- lithium zirconium nitride (LiZr2N3) (C2/m): r2SCAN magnetization M 0.00 Bohr magnetons per atom
- SrIr2Si2 (I4/mmm): r2SCAN magnetization M 0.00 Bohr magnetons per atom
- Ca3Lu2Ni2 (Cmmm): r2SCAN magnetization M 0.00 Bohr magnetons per atom
- Na5BaHg2 (P4/mmm): r2SCAN+rVV10 magnetization M 0.00 Bohr magnetons per atom
- L12 ZrPt3: r2SCAN magnetization M 0.00 Bohr magnetons per atom
- KCaAs (P4/nmm): r2SCAN+rVV10 magnetization M 0.00 Bohr magnetons per atom
- AgHgSI (P212121): r2SCAN+rVV10 magnetization M 0.00 Bohr magnetons per atom
- Ba2Cd2OS3 (Pmc21): r2SCAN magnetization M 0.00 Bohr magnetons per atom
- palladium zirconium chloride (PdZrCl6) (C2/m): HSE06+D3 magnetization M 0.00 Bohr magnetons per atom
- beryllium rhenium nitride (Be2Re2N3) (P-3m1): r2SCAN magnetization M 0.00 Bohr magnetons per atom
- lithium thallium telluride (Li6TlTe) (R-3m): r2SCAN magnetization M 0.00 Bohr magnetons per atom
- BiBeHBO4(OH) (P1): r2SCAN+rVV10 magnetization M 0.00 Bohr magnetons per atom